Computed values

crystal & case & theory & remark & migration activation energy E$_{m}$ of the B interstitial along [-101] [eV] & migration activation energy E$_{m}$ of the B interstitial along [1-21] [eV] \\
\hline
B atom migration along the coincidence-matched Ir(111)/TiN(111) heterointerface with Ti-terminated TiN & 16:13 coincidence cell, rotation angle 13.9°, TiN strained by 0.8% and 0.8% & RPBE & the same calculation in r2SCAN missed its lab check; an idealized interface & 2.14 & 2.14 \\